First-principles data

Q: What does r²SCAN+U+rVV10 give for β-Cu2V2O7 (C2/c, monoclinic)?
A: The shear modulus is 29 GPa and the Young's modulus is 77 GPa.

Q: What does r2SCAN meta-GGA give for Mg2Ir5GaB2 (P4/mbm)?
A: The elongation of the equilibrium shape is 1.12, the flatness of the equilibrium shape is 1, the share of the equilibrium shape on its main form of face is 33 %, the mean surface energy of the equilibrium shape is 2.182 J/m², the formation energy of a 5 nm particle is -0.364 eV per atom and the sphericity of the equilibrium shape is 0.96.

Q: What does r2SCAN meta-GGA give for HfRh (Pm-3m, cubic)?
A: The bulk modulus is 189 GPa.

Task: estimate the r2SCAN meta-GGA result for a (100)-oriented PtBiSb surface (P213, cubic).
Answer: surface energy 0.69 J/m²

Task: estimate the r²SCAN, against HSE06's band edges result for a F-for-O substitution (F_O) in BaSr3Ti4O12 (I4mm, tetragonal).
Answer: defect's donor level, below the conduction-band bottom 0.03 eV and defect's deepest level, from the nearer band edge 0.03 eV

Q: What does r2SCAN meta-GGA give for Ag16Cu8AuO4(PO4)7 (P1, triclinic) (remark: the magnetic order is undecided)?
A: The largest atomic moment is 0.61 μB, the magnetisation is 0.06 T and the lead of parallel spins over the best other order is 1 meV per magnetic atom.

Q: What does HSE06 hybrid DFT give for CuGeAsTe (I212121, orthorhombic)?
A: The formation energy is -0.10 eV per atom.

Task: estimate the an optimally tuned hybrid with spin-orbit coupling result for Ga2AlSb3 (I-4m2).
Answer: calculated band gap 0.95 eV

Q: What does HSE06 hybrid DFT give for Sr3GeS4 (Pmn21, orthorhombic)?
A: The calculated band gap is 2.77 eV.

Q: What does optB86b-vdW give for La4Rh2Br3 (P-3m1)?
A: The calculated band gap is 0.00 eV.

Q: What does r²SCAN+rVV10 give for Rh7TaSe36Cl24 (P1, triclinic)?
A: The formation energy is -0.49 eV per atom.

Q: What does r2SCAN meta-GGA give for LaAu4Cd2 (I4/mmm, tetragonal)?
A: The density is 13.13 g/cm³, the energy above competing phases is -40 meV/atom, the cohesive energy is 3.42 eV/atom and the states at Fermi level is 0.41 per eV per atom.

Q: What does r²SCAN+rVV10 give for LaNiI (P63/mmc, hexagonal) (remark: the magnetic order is undecided)?
A: The largest atomic moment is 0.05 μB, the magnetisation is 0.02 T, the size of the spin polarisation at Fermi level is 10 % and the lead of parallel spins over the best other order is 1 meV per magnetic atom.

Task: estimate the r2SCAN meta-GGA result for the (001) surface of Ti3Ta2C4 (C2/m).
Answer: surface energy 2.70 J/m²

Task: estimate the r2SCAN meta-GGA result for ZrHg3 (Pm-3m, cubic).
Answer: density 13.44 g/cm³, energy above competing phases 6 meV/atom, cohesive energy 1.88 eV/atom and states at Fermi level 0.80 per eV per atom

Task: estimate the r2SCAN meta-GGA result for Mn2Fe3Ge (I41/amd, tetragonal).
Answer: shear modulus 61 GPa and Young's modulus 158 GPa

Task: estimate the r²SCAN+rVV10 result for a (210)-oriented La2Cu2Al surface (P4/mbm, tetragonal).
Answer: surface energy 1.21 J/m²

Q: What does r2SCAN meta-GGA give for a (001)-oriented La3Ni3Zn surface (Cmcm, orthorhombic) (without spin polarization)?
A: The surface energy is 0.83 J/m².

Task: estimate the HSE06 hybrid DFT result for Hg8Cd3CrTe12 (P1).
Answer: calculated band gap 0.29 eV

Task: estimate the r²SCAN+rVV10 result for a neutral vacancy on the Te sublattice (V_Te) in AgIn3Sb2Te2 (P-4m2, tetragonal).
Answer: change of the net moment by a vacancy 0.00 μB

Task: estimate the r²SCAN+rVV10 result for cubic antiperovskite Ca3AsN.
Answer: formation energy -1.32 eV per atom

Task: estimate the r2SCAN meta-GGA result for ordered Sr0.5Ca0.5O (I41/amd, tetragonal).
Answer: volume 15.5 Å³ per atom

Q: What does r2SCAN meta-GGA give for a (10-12)-oriented BaAl2Si2 surface (P-3m1, trigonal)?
A: The work function is 2.78 eV.

Q: What does r2SCAN meta-GGA give for the (40-41) surface of La3Au4 (R-3) (remark: perhaps lowered by a distortion)?
A: The surface energy is 0.98 J/m².